At the r2SCAN+U level, Ba2MgMo4(P2O7)4 [P1] shows a volume magnetization μ0M of 0.12 T. At the r²SCAN level, AlCr₅V₄ [P4/mmm] shows a volume magnetization μ0M of 0.52 T and a spin polarisation at the Fermi level of -67 %. At the r2SCAN+U level, Cu₂Fe₃SnP₆O₂₄ [P1] shows a volume magnetization μ0M of 0.053 T. At the r²SCAN level, Cr5Se6S2 [P-3m1] shows a volume magnetization μ0M of 0.37 T and a spin polarisation at the Fermi level of 74 %. According to r²SCAN, FeTa₂ [I4/mmm] has a volume magnetization μ0M of 0.20 T and a spin polarisation at the Fermi level of 6 %. According to r²SCAN, Rh₃Fe₂Mn [P4/mmm] has a volume magnetization μ0M of 1.96 T and a spin polarisation at the Fermi level of -19 %. At the r²SCAN level, Al₂Fe₉V [P4/mmm] shows a volume magnetization μ0M of 1.56 T and a spin polarisation at the Fermi level of -50 %. At the r²SCAN level, CuZn3W4O16 [P2] shows a volume magnetization μ0M of 0.044 T. At the r²SCAN level, RhSc₂Y [Cmcm] shows a volume magnetization μ0M of 0.12 T and a spin polarisation at the Fermi level of 6 %. At the r²SCAN level, V2MoRh [Cmcm] shows a volume magnetization μ0M of 0.20 T and a spin polarisation at the Fermi level of 61 %. At the r²SCAN level, PtNiV [Pmmm] shows a volume magnetization μ0M of 0.067 T and a spin polarisation at the Fermi level of -6 %. Experimentally, Ni3Fe (Pm-3m) has a saturation magnetisation of 1.265 T (300 K). At the r²SCAN level, Ni₃Fe [Pmmn] shows a volume magnetization μ0M of 1.38 T and a spin polarisation at the Fermi level of -61 %. According to r2SCAN+rVV10, CsAgUSe3 [Cmcm] has a volume magnetization μ0M of 0.13 T. At the r2SCAN+U+rVV10 level, V₂NaBr₆ [C2/m] shows a volume magnetization μ0M of 0.24 T and a spin polarisation at the Fermi level of 100 %. According to r²SCAN, Rh₆FeTa [P4/mmm] has a volume magnetization μ0M of 0.41 T and a spin polarisation at the Fermi level of 6 %. At the r2SCAN+U+rVV10 level, CrFeO₂Br₂ [Pmm2] shows a volume magnetization μ0M of 0.33 T. At the r2SCAN+U+rVV10 level, NaTlMnCl5 [C2/c] shows a volume magnetization μ0M of 0.21 T. At the r²SCAN level, RuHfBaO₆ [P312] shows a volume magnetization μ0M of 0.17 T. At the r²SCAN level, Sc2Fe2Co15 [R-3m] shows a volume magnetization μ0M of 1.52 T and a spin polarisation at the Fermi level of -54 %. According to r2SCAN+U, MoCrO₄ [C2/c] has a volume magnetization μ0M of 0.65 T. According to r²SCAN, Pt₁₂Mn₃W [P4/mmm] has a volume magnetization μ0M of 0.70 T and a spin polarisation at the Fermi level of 15 %. At the r2SCAN+U level, V₂PuCaO₈ [I4̄m2] shows a volume magnetization μ0M of 0.29 T. At the r2SCAN+U level, copper(II) bisulfate (Cu(HSO₄)₂) [P2₁/c] shows a volume magnetization μ0M of 0.078 T. At the r²SCAN level, AgNi₄Mg [F4̄3m] shows a volume magnetization μ0M of 0.26 T and a spin polarisation at the Fermi level of -37 %.